the Ca₂Pd₆Ge₃ (10-10) surface (P-62m) (18.9 Å slab) was studied in PET-OMAD-S (machine-learned potential), where its surface energy equals 1.03 J/m².
the Pd₄Te (110) surface (P-42₁c) (15.2 Å slab) was studied in DFT (PBEsol), where its surface energy equals 0.80 J/m².
the VCo₂NiSi₅ (11-20) surface (P3m1) (7.5 Å slab) was studied in HSE06 hybrid DFT (remark: doubtful: it includes the strain energy of another functional's geometry), where its surface energy equals 2.12 J/m².
Within DFT (PBEsol), the (100) surface of Co2Pt (Pnma) (7.7 Å film) is found to have a surface energy of 2.60 J/m².
the Sc₄RhCu₂Ga (10-10) surface (R-3m) (4.0 Å slab) was studied in r2SCAN+D3(BJ), where its surface energy equals 1.84 J/m².
Within r2SCAN+SOC, the Sc₄HfAl₂ (0001) surface (R-3m) (21.8 Å slab) is found to have a surface energy of 1.28 J/m².
the YNi₂SiP (100) surface (I4mm) (7.7 Å slab) was studied in DFT (PBEsol), where its surface energy equals 1.94 J/m².
The (110) surface of TaN (I41md) (13.3 Å film) was studied in HISS+SOC (remark: doubtful: it includes the strain energy of another functional's geometry), where its surface energy equals 3.50 J/m².
The (100) surface of TiMn2Ga5 (I4/mmm) (3.8 Å film) was studied in HSE06 hybrid DFT (remark: doubtful: it includes the strain energy of another functional's geometry), where its surface energy equals 1.20 J/m².
Within r2SCAN+SOC, the Ti₂TaMo₃ (110) surface (P4mm) (8.9 Å slab) (remark: doubtful: it includes the strain energy of another functional's geometry) is found to have a surface energy of 2.41 J/m².
Within MACE-MPA-0 (machine-learned potential), the Y₆AsSb₅ (010) surface (C2/m) (19.3 Å slab) is found to have a surface energy of 0.99 J/m².
The (100) surface of Mg2IrZn2 (C2/c) (9.1 Å film) was studied in PET-OMAD-S (machine-learned potential), where its surface energy equals 1.03 J/m².
Within HISS, the Co₂Pt₂Cu (110) surface (Imm2) (6.4 Å slab) (remark: doubtful: it includes the strain energy of another functional's geometry) is found to have a surface energy of 1.40 J/m².
the Mg₃Au₂In (101) surface (P4/mmm) (9.4 Å slab) was studied in HSE03+SOC (remark: doubtful: it includes the strain energy of another functional's geometry), where its surface energy equals 0.92 J/m².
Within HSE06 hybrid DFT, the (100) surface of ZrSnO4 (I-4m2) (4.0 Å film) is found to have a surface energy of 0.91 J/m².
The (100) surface of LaCoN3 (P-1) (8.1 Å film) was studied in DFT (PBEsol), where its surface energy equals 0.63 J/m².
Within SCAN+rVV10, the CdHg₂STe₂ (100) surface (Imm2) (11.2 Å slab) (remark: doubtful: it includes the strain energy of another functional's geometry) is found to have a surface energy of 0.29 J/m².
The (10-10) surface of MgAu2AgAl2 (P-3m1) (11.6 Å film) was studied in r2SCAN meta-GGA, where its surface energy equals 1.20 J/m².
the La₆AgGa (100) surface (I4/mmm) (13.3 Å slab) was studied in r2SCAN meta-GGA, where its surface energy equals 0.70 J/m².
Within SCAN+rVV10, the Si₂C (010) surface (P2/m) (7.7 Å slab) (remark: doubtful: it includes the strain energy of another functional's geometry) is found to have a surface energy of 2.10 J/m².
Within HSE06 hybrid DFT, the ZrMnGe₂ (100) surface (P4/nmm) (11.2 Å slab) (remark: doubtful: it includes the strain energy of another functional's geometry) is found to have a surface energy of 1.52 J/m².
The (010) surface of SrCaHgAs2 (Cmc21) (17.0 Å film) was studied in DFT (PBEsol), where its surface energy equals 0.76 J/m².
Within MACE-MPA-0 (machine-learned potential), the Mg₈Ga (001) surface (I4/mmm) (8.8 Å slab) is found to have a surface energy of 0.67 J/m².
Within HSE06 hybrid DFT, the HfZr₂NbN₄ (11-20) surface (R3m) (7.9 Å slab) (remark: doubtful: it includes the strain energy of another functional's geometry) is found to have a surface energy of 2.68 J/m².
the MgScRhPd (110) surface (F-43m) (4.5 Å slab) was studied in DFT (PBEsol), where its surface energy equals 1.45 J/m².
Within HSE06 hybrid DFT, the MgOsO₄ (010) surface (Cmmm) (6.5 Å slab) (remark: doubtful: it includes the strain energy of another functional's geometry) is found to have a surface energy of 0.68 J/m².
Within MACE-MPA-0 (machine-learned potential), the (10-10) surface of CaCuAs (P-62m) (5.8 Å film) is found to have a surface energy of 0.89 J/m².
Within DFT (PBEsol), the Y₂Ni₂Sn (100) surface (P4/mbm) (3.6 Å slab) is found to have a surface energy of 1.46 J/m².
the Cd₃ZnS₃Se (010) surface (Cm) (4.1 Å slab) was studied in SevenNet-l3i5+D3(BJ) (machine-learned potential), where its surface energy equals 0.43 J/m².
Within MEAM (force field), the (100) surface of V2Ni13 (P-1) (8.5 Å film) is found to have a surface energy of 2.19 J/m².
the Ca₃PdGa₃Ge₂ (10-10) surface (P-62m) (6.0 Å slab) was studied in r2SCAN meta-GGA, where its surface energy equals 1.08 J/m².
the D019 WIr₃ (10-10) surface (19.0 Å slab) was studied in MACE-MPA-0 (machine-learned potential), where its surface energy equals 2.94 J/m².